the gas-phase reaction MoF4 + H2 → MoHF3 + HF by CCSD(T)//PBE0-D3(BJ) (remark: not checked against measurements; oxidative addition wasn't searched) => one-step barrier height in enthalpy at 298 K with respect to the free reactants 125.4 kJ/mol
Ta in Im-3m, #229, free-standing 0.5 nm thick (100) film, 3-layer slab by PBEsol + non-self-consistent spin-orbit coupling on rescaled r2SCAN geometries => Fermi-level DOS per atom 0.949 states/(eV atom)
ZnO (space group P6_3mc) doped with 8.8×10²⁰ cm⁻³ of In replacing 2.08% of the Zn atoms, periodically doped with neutral impurities, r2SCAN cell parameters from before doping, excluding SOC by TASK on r2SCAN geometries (remark: the same calculation in HSE06 missed its lab check) => calculated ΔEg (undoped host, same electron density, jellium background) -0.045 eV, blue shift of the absorption edge of the undoped host at the same electron concentration in jellium 1.059 eV, m*_opt (undoped host + jellium, same electron concentration) 0.431 m_0, unscreened plasma energy ħω_p of the undoped host at the same electron density in jellium 1.68 eV
the reaction HCN* → CH* + N* on Ru(10-15) by r2SCAN+rVV10//rev-vdW-DF2 (remark: not checked against measurements) => ΔEr (each adsorbed species calculated separately) -0.53 eV
a-Al₂O₃ with F at an areal density of 7.2 × 10¹⁴ cm⁻², etch step *AlF + HCl(g) → *AlF-Cl + H (on 1 O) (HCl splitting its H-Cl bond), at a site with one Al that starts bonded to F at 1.78, O at 1.80, O at 1.88, O at 1.88 and O at 1.88 Å, 1.11 nm² cell by r2SCAN+rVV10 (remark: not checked against measurements; a surface atom is also pulled from its site; one patch of a glass that a learned potential made; one site of one small amorphous model; the surface is metastable, as it has a lower form) => energy change on forming the product from the separated reactants -1.15 eV
a-InGaZnO₄ (6.9 OH/nm²), surface O atom (bonded to Ga and In, and to Mo of the adsorbate; 2.0 Å below the adsorbate-free surface's top heavy atom) beside intact adsorbed MoO2Cl2, at a coverage of 0.86/nm² by PBEsol ΔSCF on r2SCAN+rVV10 geometries (remark: its lab check passed, but had no case like this; one small patch, and a learned potential made the glass; the surface is metastable, as it has a lower form; partly dissociated, with a bond stretched by over 18%; at best metastable, as a reacted form is lower; a bond of the surface opens) => O 1s core ionization energy (relative to the vacuum level of the surface with no adsorbate, calibrated using one experimental peak) 535.42 eV, O 1s core-level shift with respect to the substrate line 0.77 eV
α-quartz SiO2 in P3221, Re on Si's site, net spin 4 μB at charge -1 and 3 μB at charge -2, in a metastable form at charge -1 by r²SCAN (remark: a lower electronic state was found; one vibration describes it poorly; from an extrapolated curve; such barriers missed their lab check, and real ones can be far lower) => Marcus barrier height for electron trapping at the defect with charge -1 0.16 eV, Marcus barrier for hole capture in charge state -2 0.56 eV
bare W(100) surface, one impact of a neutral 15 eV He atom, incident along the normal, on a line that passes 1.87 Å from W at the top and 1.94 Å from W at the top, slab at 0 K by r2SCAN molecular dynamics (remark: not checked against measurements; one trajectory, not a mean) => number of substrate bonds left broken 0.00